[transition-state theory on RPBE//r2SCAN+rVV10] clean silicon (001) 2×1 surface with one carbon atom in the nearest like top-layer site not bonded to the site, reaction PH3(g) → PH2* + H* (dissociative adsorption) at the two atoms of one dimer (bare Si and bare Si), 2.36 nm² simulation cell (remark: r2SCAN+rVV10 missed its lab check on barriers): log10(rate/s⁻¹) per free site from the gas at 1 Torr, 600 °C = 2.5, log10(rate/s⁻¹) per free site from the gas at 1 Torr, 800 °C = 2.5, log10(rate/s⁻¹) per free site from the gas at 1 Torr, 1000 °C = 2.6, log₁₀ of the first-order rate constant for reaction from the adsorbed state, in s⁻¹, at 400 °C = 8.3, log₁₀ of the first-order rate constant for reaction from the adsorbed state, in s⁻¹, at 600 °C = 9.3, log₁₀ of the first-order rate constant for reaction from the adsorbed state, in s⁻¹, at 800 °C = 9.9
[transition-state theory on r2SCAN+rVV10] clean Si(001)-(2×1) with one subsurface Sn atom just below the reaction site, reaction AsH3(g) → AsH2* + H* (dissociative adsorption) at the two atoms of one dimer (bare Si and bare Si), 2.36 nm² simulation cell (remark: this method missed its lab check on barriers): log10(rate/s⁻¹) per free site from the gas at 1 Torr, 600 °C = 4.4, log10(rate/s⁻¹) per free site from the gas at 1 Torr, 800 °C = 4.1, log10(rate/s⁻¹) per free site from the gas at 1 Torr, 1000 °C = 3.9
[transition-state theory on RPBE//r2SCAN+rVV10] SiO₂(101) surface in the α-cristobalite phase with a silanol number of 4.9 OH/nm² (single silanols), etch step (*O)3SiF + HCOOH(g) → (*O)2SiF(OCHO) + *OH (HCOOH breaking the Si-O back bond), lateral cell size: 1.63 nm² (remark: r2SCAN+rVV10 missed its lab check on barriers): log10(r/s⁻¹) for barrier crossing per vacant site from the gas at 1 Torr and 25 °C = -25.1, log10(r/s⁻¹) for barrier crossing per vacant site from the gas at 1 Torr and 250 °C = -13.8, log10(r/s⁻¹) for barrier crossing per vacant site from the gas at 1 Torr and 600 °C = -7.6, base-10 logarithm of the first-order rate constant in s⁻¹ for reaction of the adsorbed reactant at 25 °C = -15.8
[transition-state theory on HSE06-D3(BJ)//r2SCAN+rVV10] β-Si₃N₄(0001) with surface densities of 6.0 NH₂/nm² and 6.0 NH/nm², etch step (*N)2SiF2 + H(g) → (*N)SiHF2 + *N• (H• breaking the Si-N back bond, from the Si side; once the site has reacted with 1 HF; the site also has a dative bond to *NH2), in-plane supercell area: 1.50 nm2 (remark: this method missed its lab check on barriers; a lower path may exist; semilocal DFT tends to lower or remove radicals' barriers): log10(rate/s⁻¹) per free site, from the gas at 1 Torr and 25 °C = -7.4, log10(rate/s⁻¹) per free site, from the gas at 1 Torr and 250 °C = -2.2, log10(rate/s⁻¹) per free site, from the gas at 1 Torr and 600 °C = 0.5
[transition-state theory on HSE06-D3(BJ)//r2SCAN+rVV10] adsorbate-free amorphous HfO₂, etch step PF3(g) → F (on 1 Hf) + PF2 (on 1 O) (PF3 breaking its P-F bond), in-plane supercell area: 1.19 nm2 (remark: not checked against measurements; a lower path may exist; one patch of a glass that a learned potential made): log10(rate/s⁻¹) per free site, from the gas at 1 Torr and 600 °C = 4.6, log10 of the first-order rate constant in s⁻¹ for reaction of the adsorbed reactant at 25 °C = 9.6, log10 of the first-order rate constant in s⁻¹ for reaction of the adsorbed reactant at 250 °C = 10.7, log10 of the first-order rate constant in s⁻¹ for reaction of the adsorbed reactant at 600 °C = 11.4
[transition-state theory on RPBE//r2SCAN+rVV10] (2×1) Si(100) with one iodine atom chemisorbed on each atom of the surface dimers, etch step (*Si)2(*SiI)SiI + I2(g) → (*Si)(*SiI)SiI2 + *SiI (I2 breaking the Si-Si back bond), lateral cell size: 1.18 nm² (remark: r2SCAN+rVV10 missed its lab check on barriers; a higher saddle may lie on the way; a lower path may exist; includes the strain of a crowded layer): log10(r/s⁻¹) for barrier crossing per vacant site from the gas at 1 Torr and 25 °C = -66.8, log10(r/s⁻¹) for barrier crossing per vacant site from the gas at 1 Torr and 250 °C = -37.6, log10(r/s⁻¹) for barrier crossing per vacant site from the gas at 1 Torr and 600 °C = -21.9
[transition-state theory on HSE06-D3(BJ)//r2SCAN+rVV10] clean Si(001)-2x1, reaction SiHCl3(g) → SiCl3* + H* (dissociative adsorption; SiCl3 goes to the Ge atom and H to the Si atom) at neighbouring atoms of two dimers in one row (bare Si and bare Ge), 2.36 nm² simulation cell (remark: r2SCAN+rVV10 missed its lab check on barriers; the path was followed in a higher electronic state): log10(rate/s⁻¹) per free site from the gas at 1 Torr, 400 °C = 1.9, log10(rate/s⁻¹) per free site from the gas at 1 Torr, 600 °C = 1.8, log10(rate/s⁻¹) per free site from the gas at 1 Torr, 800 °C = 1.8, log10(rate/s⁻¹) per free site from the gas at 1 Torr, 1000 °C = 1.8, log₁₀ of the first-order rate constant for reaction from the adsorbed state, in s⁻¹, at 400 °C = 8.7, log₁₀ of the first-order rate constant for reaction from the adsorbed state, in s⁻¹, at 600 °C = 9.4
[transition-state theory on RPBE//r2SCAN+rVV10] GaAs(100)-(2×2), ending in As dimers with one H each, etch step *AsH + HCl(g) → Cl (on 2 Ga) + *AsH-H (HCl splitting its H-Cl bond), 1.28 nm² cell (remark: not checked against measurements): log10(rate/s⁻¹) per free site, from the gas at 1 Torr and 25 °C = -12.5, log10(rate/s⁻¹) per free site, from the gas at 1 Torr and 250 °C = -5.8, log10(rate/s⁻¹) per free site, from the gas at 1 Torr and 600 °C = -2.1
[transition-state theory on rev-vdW-DF2//r2SCAN+rVV10] clean Si(001)-(2×1) with one subsurface Sb atom just below the reaction site, reaction GeH4(g) → GeH3* + H* (dissociative adsorption) at the two atoms of one dimer (bare Si and bare Si), 2.36 nm² simulation cell (remark: r2SCAN+rVV10 missed its lab check on barriers; a barrierless path may exist): log10(rate/s⁻¹) per free site from the gas at 1 Torr, 400 °C = 1.7, log10(rate/s⁻¹) per free site from the gas at 1 Torr, 600 °C = 2.0, log10(rate/s⁻¹) per free site from the gas at 1 Torr, 800 °C = 2.3, log10(rate/s⁻¹) per free site from the gas at 1 Torr, 1000 °C = 2.4, log₁₀ of the first-order rate constant for reaction from the adsorbed state, in s⁻¹, at 400 °C = 9.2, log₁₀ of the first-order rate constant for reaction from the adsorbed state, in s⁻¹, at 600 °C = 9.9
[transition-state theory on rev-vdW-DF2//r2SCAN+rVV10] hydrogen-terminated Ge(111) surface, reaction AsH3(g) + H* → AsH2* + H2(g) (exchange with a surface group; the two bonds swap partners) at a surface Ge atom, 1.25 nm² simulation cell (remark: not checked against measurements): log10(rate/s⁻¹) per free site from the gas at 1 Torr, 300 °C = -9.4, log10(rate/s⁻¹) per free site from the gas at 1 Torr, 400 °C = -7.5, log10(rate/s⁻¹) per free site from the gas at 1 Torr, 500 °C = -6.1
[transition-state theory on RPBE//r2SCAN+rVV10] adsorbate-free Ir(111), etch step CF4(g) → CF3 (on 1 Ir) + F (on 1 Ir) (CF4 breaking its C-F bond), in-plane supercell area: 1.02 nm2 (remark: not checked against measurements): log10(rate/s⁻¹) per free site, from the gas at 1 Torr and 25 °C = -36.1, log10(rate/s⁻¹) per free site, from the gas at 1 Torr and 250 °C = -18.7, log10(rate/s⁻¹) per free site, from the gas at 1 Torr and 600 °C = -9.1
[transition-state theory on rev-vdW-DF2//r2SCAN+rVV10] α-AlF₃(011̄2) decorated with a single added AlF₃ unit, ligand transfer F* + BCl3 → Cl* + BFCl2, which hands Cl to the added Al atom (originally bonded to 5 F), in-plane supercell area: 1.92 nm2 (remark: r2SCAN+rVV10 missed its lab check on barriers; a higher saddle may lie on the way; much of the barrier may be the way back from a partly reacted state; the barrier may be largely the molecule's release from another site): log10(rate/s⁻¹) per free site, from the gas at 1 Torr and 150 °C = -3.1, log10(rate/s⁻¹) per free site, from the gas at 1 Torr and 250 °C = -2.3, log10(rate/s⁻¹) per free site, from the gas at 1 Torr and 350 °C = -1.7, log10 of the first-order rate constant in s⁻¹ for reaction of the adsorbed reactant at 150 °C = 0.6, log10 of the first-order rate constant in s⁻¹ for reaction of the adsorbed reactant at 250 °C = 3.0, log10 of the first-order rate constant in s⁻¹ for reaction of the adsorbed reactant at 350 °C = 4.6
[transition-state theory on r2SCAN+rVV10] bare Cu(100), etch step CH3Cl(g) → CH3 (on 2 Cu) + Cl (on 4 Cu) (CH3Cl breaking its C-Cl bond), 1.01 nm² cell (remark: not checked against measurements): log10(rate/s⁻¹) per free site, from the gas at 1 Torr and 25 °C = 2.3, log10(rate/s⁻¹) per free site, from the gas at 1 Torr and 250 °C = 2.9, log10(rate/s⁻¹) per free site, from the gas at 1 Torr and 600 °C = 3.5, log10 of the first-order rate constant in s⁻¹ for reaction of the adsorbed reactant at 25 °C = 4.3, log10 of the first-order rate constant in s⁻¹ for reaction of the adsorbed reactant at 250 °C = 8.3, log10 of the first-order rate constant in s⁻¹ for reaction of the adsorbed reactant at 600 °C = 10.5